Simulation summary

According to transition-state theory on r²SCAN+rVV10, TaCl5 adsorbed on a full inhibitor layer of aniline (bound by aniline → C6H6N* + ½ H2; 2.6 per nm²), less one molecule per cell, on clean Mo(110) (1.54 nm² periodic slab, gas held at 10 Pa) (remark: not checked against measurements; with estimated vibrations) has a log₁₀ of the equilibrium fractional surface coverage of the undissociated molecule at 400 °C, reactions excluded of 0.0.
At the transition-state theory on r²SCAN+rVV10 level, 1-hexene adsorbed on OH-terminated amorphous HfO₂ (6.7 OH nm⁻²) (1.19 nm² periodic slab, gas held at 10 Pa) (remark: not checked against measurements; one patch of a glass that a learned potential made) shows a log₁₀ of the equilibrium fractional surface coverage of the undissociated molecule at 250 °C, reactions excluded of -5.1.
According to transition-state theory on optB88-vdW//r²SCAN+rVV10, MoCl5 adsorbed on a full inhibitor layer of acetic acid (bound by AcOH + OH* → C2H3O2* + H2O; 3.8 per nm²), less one molecule per cell, on OH-terminated disordered RuO₂ layer on Ru(0001) at 3.8 OH/nm², modelling native ruthenium oxide (1.57 nm² periodic slab, gas held at 10 Pa) (remark: not checked against measurements; its electronic state is in doubt; one patch of a glass that a learned potential made; the reference layer relaxed to a lower form; with estimated vibrations) has a log₁₀ of the equilibrium fractional surface coverage of the undissociated molecule at 400 °C, reactions excluded of -1.6.
According to transition-state theory on rev-vdW-DF2//r²SCAN+rVV10, (diisopropylamino)silane adsorbed on a-Si₃N₄ with 4.3 NH₂/nm² and 4.3 NH/nm² (1.16 nm² periodic slab, gas held at 10 Pa) (remark: not checked against measurements; one patch of a glass that a learned potential made; the slab has a lower form) has a log₁₀ of the equilibrium fractional surface coverage of the undissociated molecule at 250 °C, reactions excluded of -8.8.
According to transition-state theory on rev-vdW-DF2//r²SCAN+rVV10, (cyclopentadienyl)trimethoxohafnium adsorbed on a full inhibitor layer of bis(dimethylamino)dimethylsilane (bound by SiMe2(NMe2)2 → SiC6H17N2* + ½ H2; 1.9 per nm²) on clean Ru(0001) (1.57 nm² periodic slab, gas held at 10 Pa) (remark: not checked against measurements; with estimated vibrations) has a log₁₀ of the equilibrium fractional surface coverage of the undissociated molecule at 250 °C, reactions excluded of -9.5.
At the transition-state theory on r²SCAN+rVV10 level, Si2Cl6 adsorbed on a full inhibitor layer of (dimethylamino)trimethylsilane (bound by SiMe3(NMe2) + H* → SiC3H9* + C2H7N; 2.8 per nm²) on amorphous SiO2 with 4.1 OH per nm² (1.45 nm² cell, gas at 10 Pa) (remark: not checked against measurements; one patch of a glass that a learned potential made; the slab has a lower form; with estimated vibrations) shows a log₁₀ of the equilibrium fractional surface coverage of the undissociated molecule at 400 °C, reactions excluded of -10.1.
At the transition-state theory on rev-vdW-DF2//r²SCAN+rVV10 level, Mo(CO)6 adsorbed on a full inhibitor layer of aniline (bound by aniline → C6H6N* + ½ H2; 2.0 per nm²), less one molecule per cell, on clean W(110) (1.48 nm² periodic slab, gas held at 10 Pa) (remark: not checked against measurements; the adsorbed molecule has taken so much charge that it has all but reacted; with estimated vibrations) shows a log₁₀ of the equilibrium fractional surface coverage of the undissociated molecule at 250 °C, reactions excluded of 0.0.
At the transition-state theory on r²SCAN+rVV10 level, MoOCl4 adsorbed on a full inhibitor layer of acetic acid (bound by AcOH → C2H3O2* + ½ H2; 5.6 per nm²), less one molecule per cell, on bare TiN(100) (1.78 nm² cell, gas at 10 Pa) (remark: not checked against measurements; with estimated vibrations) shows a log₁₀ of the equilibrium fractional surface coverage of the undissociated molecule at 400 °C, reactions excluded of 0.0.